Computed values

formula	symmetry	case	method	remark	result
hexagonal Cu<sub>3</sub>Mg<sub>3</sub>Y	P6<sub>3</sub>/m	-	DFT (LDA)	-	D(E) averaged from about 0.4 eV below to about 0.4 eV above E<sub>F</sub> 0.459 states/eV per atom
hexagonal As<sub>3</sub>Sc<sub>10</sub>Se<sub>3</sub>	P-62m	neutral vacant selenium site, cell size N<sub>atoms</sub> = 32	DFT-PBEsol	-	D(E) averaged from about 0.4 eV below to about 0.4 eV above E<sub>F</sub> 0.819 states/eV per atom
hexagonal AlC<sub>3</sub>Ti<sub>2</sub>W<sub>2</sub>	P-6m2	nitrogen substituting for carbon (next to 6 Ti), doped with 5.56% nitrogen	DFT (r2SCAN)	-	D(E) averaged from about 0.4 eV below to about 0.4 eV above E<sub>F</sub> 0.495 states/eV per atom
orthorhombic Cu<sub>3</sub>Nb<sub>4</sub>	Cmmm	iron substituting for copper, substitution level 1/12	hybrid DFT (HSE06)	-	D(E) averaged from about 0.4 eV below to about 0.4 eV above E<sub>F</sub> 0.714 states/eV per atom
Ba2Mg4GaSn3	C222	-	GAM	-	D(E) averaged from about 0.4 eV below to about 0.4 eV above E<sub>F</sub> 0.385 states/eV per atom
trigonal CSc<sub>2</sub>	P-3m1	antimony substituting for scandium, substitution level 1/18	TM	-	D(E) averaged from about 0.4 eV below to about 0.4 eV above E<sub>F</sub> 0.757 states/eV per atom
rhombohedral Al<sub>2</sub>Ti<sub>3</sub>	R-3m	neutral vacant titanium site (next to 6 Al and 8 Ti), cell size N<sub>atoms</sub> = 35	DFT (r2SCAN)	-	D(E) averaged from about 0.4 eV below to about 0.4 eV above E<sub>F</sub> 0.653 states/eV per atom; spin polarization near E<sub>F</sub> -3.27 %; total spin magnetic moment of the cell 12.9 Bohr magnetons; largest on-site spin moment 1.018 Bohr magnetons
hexagonal CoGePd	P-62m	neutral cobalt on the germanium site (next to 3 Co, 2 Ge and 6 Pd), cell size N<sub>atoms</sub> = 27	DFT-PBEsol	not the ground state	D(E) averaged from about 0.4 eV below to about 0.4 eV above E<sub>F</sub> 1.082 states/eV per atom; spin polarization near E<sub>F</sub> -55.10 %; total spin magnetic moment of the cell 11.87 Bohr magnetons; largest on-site spin moment 1.839 Bohr magnetons
AuNiBi2	P-3m1	-	hybrid DFT (HSE06)	-	D(E) averaged from about 0.4 eV below to about 0.4 eV above E<sub>F</sub> 0.369 states/eV per atom
Pd2CoNiSb8	P-1	-	hybrid DFT (HSE06)	-	D(E) averaged from about 0.4 eV below to about 0.4 eV above E<sub>F</sub> 0.329 states/eV per atom; energy of mixing ΔE<sub>mix</sub> (reference states: PdNiSb<sub>4</sub> and PdCoSb<sub>4</sub>, both in space group P21/c) -0.203 meV atom⁻¹
monoclinic Fe<sub>2</sub>LiN<sub>3</sub>Sr<sub>2</sub>	C2/c	neutral vacant strontium site, cell size N<sub>atoms</sub> = 32	MS-PBEl	-	D(E) averaged from about 0.4 eV below to about 0.4 eV above E<sub>F</sub> 0.151 states/eV per atom; spin polarization near E<sub>F</sub> 0.70 %; total spin magnetic moment of the cell 0.337 Bohr magnetons; largest on-site spin moment 2.158 Bohr magnetons
tetragonal Ba<sub>2</sub>Pt<sub>5</sub>Si	I4mm	lead substituting for silicon, substitution level 1/4	DFT-PBEsol	-	D(E) averaged from about 0.4 eV below to about 0.4 eV above E<sub>F</sub> 0.378 states/eV per atom